First-principles data

Compound; Space group; System; Theory; Remark; Result; observed
CaNi8; I4/mmm; -; GGA-PBEsol; -; "average DOS within approximately ±0.4 eV of the Fermi level 1.556 states/eV per atom; near-E_F spin polarization -54.28 %; highest spin magnetic moment among all atomic sites 0.535 Bohr magnetons"; -
V4CrCo(110); P4/mmm; slab thickness = 4.1 Å; GGA-PBEsol; -; average DOS within approximately ±0.2 eV of the Fermi level 1.714 states/eV per atom; -
Hg2SeTe; R3m; Cd substituting for Hg (next to 4 Te), 1 in 16; PET-MAD-S 1.6 (machine-learned potential); -; energy of substitution -0.7 eV; -
Rb2PdI6(111); Fm-3m; slab thickness = 12.8 Å; GGA-PBEsol; doubtful: the gap is so narrow that the bands may be crossed or inverted; theoretical VBM–CBM gap 0.0 eV; -
Co5GaAl4(110); P4/mmm; slab thickness = 6.0 Å; r²SCAN; -; theoretical VBM–CBM gap 0.0 eV; -
SrCa2Ir; Cmcm; (001) surface, 4.6 Å film; HSE; -; electron work function 2.6 eV; -
TaW2MoP4; P-6m2; -; TM; -; average DOS within approximately ±0.4 eV of the Fermi level 0.402 states/eV per atom; -
Gd2Pd2In(100); P4/mbm; slab thickness = 3.8 Å; GGA-PBEsol; -; "average distance from each atom to its closest neighbor 2.706 Å; film thickness (nucleus to nucleus) 2.627 Å; shortest interatomic distance d_min 2.692 Å"; -
Nb4Rh; R-3m; -; PET-OMat-S (machine-learned potential); without LO-TO splitting; highest optical phonon frequency at Γ 220 cm⁻¹; -
AlB2-type ScZn2(11-20); -; slab thickness = 4.3 Å; r²SCAN; -; surface energy 1.5 J/m^2; -
zinc-blende AlN; -; Co_Al defect, with 3.7% cobalt; HSE; doubtful; theoretical largest spacing between adjacent energy levels near the Fermi level 2.141 eV; undoped AlN (zinc blende, F-43m): band gap = 5.34 eV (indirect)
RuPt4Pd3(100); I4/mmm; slab thickness = 3.9 Å; HSE; -; theoretical VBM–CBM gap 0.0 eV; -
MnRuFeGa; R3m; neutral V_Ga defect, 32-atom simulation cell, with respect to the elemental phases; SevenNet-l3i5 (machine-learned potential); -; formation energy 1.8 eV; -
Pd3Ag2Sn(001); P2/m; slab thickness = 20.8 Å; optPBE-vdW; -; electron work function 4.9 eV; -
Sr2HfPt4Ge3; C222; Co_Pt defect (site 1 of 3), 1/12 substitution; SevenNet-l3i5 (machine-learned potential); -; energy of substitution 0.8 eV; -
InBP2(11-20); R3m; slab thickness = 7.3 Å; HSE; -; theoretical VBM–CBM gap 1.5 eV; -
In3B3P5As; P3m1; Si_B defect (next to 3 As and 1 P), 1/9 substitution; LDA; doubtful: it includes the strain energy of another functional's geometry; energy of substitution -0.4 eV; -
Si4CGe3(11-20); P3m1; slab thickness = 3.7 Å; GGA-PBEsol; -; CBM depth below vacuum 4.4 eV; -
Ra2FeTaO6; Fm-3m; N substituting for O, 1 in 24; GAM; not the ground state; "total spin magnetic moment of the cell 19 Bohr magnetons; highest spin magnetic moment among all atomic sites 4.007 Bohr magnetons"; -
Cd5ZnSTe5; P3m1; Cu substituting for Cd (site 4 of 5), 1 in 15; optB88-vdW; -; "theoretical largest spacing between adjacent energy levels near the Fermi level 0.487 eV; theoretical HOMO-LUMO energy gap ΔE_HL 0.000 eV"; -
Ba2AuO2Br; R-3m; -; HSE; -; "a 4.323 Å; c-axis length 30.20 Å"; -
ZnPbSe2; P4/mmm; -; RPA@r2SCAN; -; excess enthalpy over a mechanical mixture of Fm-3m PbSe and Fm-3m ZnSe 188.0 meV atom⁻¹; -
CrRu3(0001); P63/mmc; slab thickness = 10.6 Å; r²SCAN; doubtful: the cells may be in different spin or electronic states, so their differences needn't come from the stated change; surface energy 2.2 J/m^2; -
BaAu2SnS4; I222; -; DD-r2SCANH; -; "theoretical largest spacing between adjacent energy levels near the Fermi level 2.111 eV; theoretical HOMO-LUMO energy gap ΔE_HL 2.111 eV"; -
Pd2AgSn(110); Fm-3m; slab thickness = 9.0 Å; MACE-MPA-0 (machine-learned potential); -; surface energy 0.8 J/m^2; -
InNiGe; F-43m; neutral V_In defect, 24-atom host supercell; r2SCAN+rVV10; -; average DOS within approximately ±0.4 eV of the Fermi level 0.465 states/eV per atom; -
trirutile WV2O6; -; In_W defect, 1/4 substitution; r²SCAN; -; "a 4.603 Å; c-axis length 8.957 Å; average of the 6 shortest interatomic distances from the doping site 2.149 Å; ΔV/V (per-atom volumes) 0.273 %"; -
YLuS3; Cmcm; (110) surface, 10.7 Å film; HSE; -; CBM depth below vacuum 4.1 eV; -
Y2HfP3; I4/mmm; (110) surface, 13.6 Å film; rMS-RPBEl; -; average DOS within approximately ±0.2 eV of the Fermi level 0.261 states/eV per atom; -
Zr3AlC; Cmcm; neutral V_C defect, 30-atom simulation cell, with respect to the elemental phases; r²SCAN; -; formation energy 2.8 eV; -
MgYPd5As2; P4/mmm; -; r²SCAN; -; "density 8.655 g/cm³; average distance from each atom to its closest neighbor 2.608 Å; a 4.193 Å; c-axis length 8.676 Å; average distance from As to its 5 nearest neighbors 2.443 Å"; -
KNa2P; Pmmn; -; PBEsol+D3(BJ); doubtful: the gap is so narrow that the bands may be inverted; directionally averaged hole effective mass (harmonic mean) 0.192 m_e; -